Within binary-encounter-Bethe (BEB) theory on Hartree-Fock orbitals with an ωB97M-V threshold, gaseous Hmmp (name: 1-methoxy-2-methyl-2-propanol) (remark: not checked against measurements) is found to have an electron-impact TICS at 10 eV of 0.000352 Å², an electron-impact TICS at 12 eV of 0.210 Å², an electron-impact TICS at 15 eV of 1.11 Å², an electron-impact TICS at 20 eV of 4.14 Å², an electron-impact TICS at 30 eV of 9.37 Å² and an electron-impact TICS at 50 eV of 14.3 Å².

Within binary-encounter-Bethe (BEB) theory on Hartree-Fock orbitals with an ωB97M-V threshold, gaseous PtH2 (name: platinum dihydride) (remark: not checked against measurements; Hartree-Fock's electronic state may differ from DFT's) is found to have an electron-impact TICS at 10 eV of 0.128 Å², an electron-impact TICS at 12 eV of 0.507 Å², an electron-impact TICS at 15 eV of 1.57 Å², an electron-impact TICS at 20 eV of 3.37 Å², an electron-impact TICS at 30 eV of 5.57 Å² and an electron-impact TICS at 50 eV of 7.16 Å².

Within binary-encounter-Bethe (BEB) theory on Hartree-Fock orbitals with an ωB97M-V threshold, gaseous GaI2 (name: gallium diiodide) (remark: not checked against measurements) is found to have an electron-impact TICS at 10 eV of 0.249 Å², an electron-impact TICS at 12 eV of 1.61 Å², an electron-impact TICS at 15 eV of 4.33 Å², an electron-impact TICS at 20 eV of 7.84 Å², an electron-impact TICS at 30 eV of 11.5 Å² and an electron-impact TICS at 50 eV of 13.5 Å².

Within binary-encounter-Bethe (BEB) theory on Hartree-Fock orbitals with an ωB97M-V threshold, gaseous GaBr (name: gallium monobromide) (remark: not checked against measurements) is found to have an electron-impact TICS at 10 eV of 0.0719 Å², an electron-impact TICS at 12 eV of 0.738 Å², an electron-impact TICS at 15 eV of 2.14 Å², an electron-impact TICS at 20 eV of 4.12 Å², an electron-impact TICS at 30 eV of 6.18 Å² and an electron-impact TICS at 50 eV of 7.46 Å².